the CsCl-type ScAl (221) surface was studied in r2SCAN+rVV10, where its surface energy per unit area equals 1.71 J/m^2.
Within DFT (r2SCAN), the (310) surface of ZnAl2Se4 [Fd-3m] is found to have a surface energy per unit area of 0.52 J/m^2.
Within DFT (r2SCAN), the (0001) surface of ZnTi6N4 [P63/mmc] is found to have a surface energy per unit area of 1.88 J/m^2.
Within DFT (r2SCAN), the SrGaP (001) surface [Pnma] is found to have a surface energy per unit area of 0.70 J/m^2.
the Co2Si3 (10-10) surface [P63/mmc] (no spin) was studied in DFT (r2SCAN), where its surface energy per unit area equals 1.79 J/m^2.
the Ac3AlS6 (021) surface [Cmc21] was studied in r2SCAN+rVV10, where its surface energy per unit area equals 0.74 J/m^2.
Within DFT (r2SCAN), the (001) surface of Nb4V2Si5 [Ibam] is found to have a surface energy per unit area of 2.26 J/m^2.
the Cr3Rh7 (310) surface [C2/m] was studied in DFT (r2SCAN), where its surface energy per unit area equals 2.39 J/m^2.
the Nb4CoSi (100) surface [P4/mcc] (no spin) was studied in DFT (r2SCAN), where its surface energy per unit area equals 2.80 J/m^2.
the La2ZnO4 (001) surface [Pnma] was studied in DFT (r2SCAN), where its surface energy per unit area equals 0.92 J/m^2.
The (20-1) surface of Ag2Al2SeS3 [C2] was studied in DFT (r2SCAN), where its surface energy per unit area equals 0.50 J/m^2.
the Ag2SiS3 (001) surface [P21/c] was studied in r2SCAN+rVV10, where its surface energy per unit area equals 0.36 J/m^2.
the Si-I (111) surface was studied in DFT (r2SCAN), where its surface energy per unit area equals 1.77 J/m^2. In experiments on it, the surface energy is 1.24 J/m² (single crystal, (111) face, cleavage).
Within DFT (r2SCAN), the Tb7Cu2Te2 (013) surface [Imm2] is found to have a surface energy per unit area of 0.89 J/m^2.
the Sc3CO2 (103) surface [Immm] was studied in DFT (r2SCAN), where its surface energy per unit area equals 1.34 J/m^2.
Within DFT (r2SCAN), the B2 MgAg (111) surface is found to have a surface energy per unit area of 1.08 J/m^2.